{"compound": "hexagonal Cs2Zn3N2S", "space_group": "P6/mmm", "method": "PBE+D3(BJ)", "remark": "doubtful: it includes the strain energy of another functional's geometry", "enthalpy of formation [eV/atom]": -0.1}